First-principles data

* CoPtCu (I4mm): DFT (PBEsol) min. optical phonon freq. at Γ (imag. as negative) 141.7 cm⁻¹
* Hf10MoGe5 (Pm, no. 6), pair in the middle configuration: r2SCAN+SOC mean density of states in a window of roughly ±0.4 eV centred on E_F 0.627 states/eV per atom
* SrAg2Te2 (I4/mmm): DFT (PBEsol) elastic stiffness constant C13 34.14 GPa, elastic stiffness constant C33 95.76 GPa, elastic stiffness constant C44 8.61 GPa, isotropic Poisson ratio (VRH) 0.357, polycrystalline longitudinal sound velocity 3.182 km s⁻¹, polycrystalline transverse sound velocity 1.501 km s⁻¹
* strontium orthogermanate (Fddd, no. 70): HSE06 hybrid DFT computed maximum gap around the Fermi energy 5.238 eV, computed electronic gap between occupied and empty levels 5.238 eV
* Y2Sb (P4/nmm, no. 129): DFT (PBEsol) (remark: without LO-TO splitting) maximum zone-center phonon frequency (no LO-TO splitting) 184 cm⁻¹
* ordered BaSe0.5Te0.5 (R-3m, no. 166), Bi_Te, 1/7 substitution: PBEsol+D3 computed maximum gap around the Fermi energy 1.464 eV, computed electronic gap between occupied and empty levels 0.000 eV
* RhTeBr (P3m1, no. 156), two-dimensional crystal, 3 layers thick: MGGAC (remark: doubtful) EA 4.21 eV
* HfNb2Te6 (C2/m, no. 12): r2SCAN+D3(BJ) ΔH_f -0.62 eV per atom
* Sc4Ga2O (100) surface (I4/mmm, no. 139), film 6.3 angstroms in thickness: DFT-LDA mean density of states in a window of roughly ±0.2 eV centred on E_F 1.115 states/eV per atom
* Ti3FeCoIr (I4/mmm, no. 139): r2SCAN meta-GGA ΔH_f -0.59 eV per atom
* Zr2VTe6, neutral Va_Te (next to 2 V and 1 Zr) in a sheet, pure-element reservoirs, 27-atom supercell: MACE-MPA-0 (machine-learned potential) ΔE_f 1.22 eV
* BaSrPtGe (R3m), (11-20) surface, 8.8 Å film: DFT (PBEsol) work function Φ 2.79 eV
* LiTiCo4Si2 (P4/mmm, no. 123): r2SCAN meta-GGA net spin moment 0.16 μ_B/atom
* TiNb2Sn (110) surface (F-43m, no. 216), film 4.6 angstroms in thickness: r2SCAN meta-GGA work function Φ 4.22 eV
* SrCu2B2O6 (I4/mcm, no. 140), Sb_Cu, 1/8 substitution: HSE06 hybrid DFT (remark: not the ground state; doubtful) computed maximum gap around the Fermi energy 1.705 eV
* Ta7Cr6, film with its surfaces parallel to the (10-11) planes, thickness ≈ 8 Å, Co substituted for the outermost Cr: DFT (PBEsol) computed band-gap energy 0.00 eV
* TiSn4Se10 (C2/m, no. 12), two-dimensional crystal, 2 layers thick: HSE06+D3 computed band-gap energy 0.82 eV
* V6Mo5In (Immm, no. 71): r2SCAN meta-GGA mean density of states in a window of roughly ±0.4 eV centred on E_F 0.767 states/eV per atom
* BeZn3S4 (100) surface (I-42m, no. 121), film 13.1 angstroms in thickness: HSE06 hybrid DFT computed E_g (direct) 2.391 eV
* Y2PtN2 (I4/mmm, no. 139), neutral Pt_Y, 25-site supercell: r2SCAN meta-GGA mean density of states in a window of roughly ±0.4 eV centred on E_F 0.330 states/eV per atom
* 1T-TaSe2 (P-3m1): vdW-DF-cx mean density of states in a window of roughly ±0.4 eV centred on E_F 0.503 states/eV per atom
* Sr3Zn8Ga3 (P-1, no. 2), neutral Va_Zn (8-fold site), 28-site supercell: r2SCAN meta-GGA avg. 1NN radial relaxation around the defect (+ outward, − inward) 0.062 angstrom, largest displacement of a host atom 0.250 angstrom
* BaPd2GeAs (I4/mmm, no. 139), neutral Va_Pd (5-fold site), pure-element reservoirs, 30-atom supercell: r2SCAN-L (remark: doubtful: it includes the strain energy of another functional's geometry) ΔE_f 1.32 eV
* TiRuRhAl (F-43m, no. 216), Ga_Al, 1/8 substitution: MACE-MPA-0 (machine-learned potential) energy of substitution 0.59 eV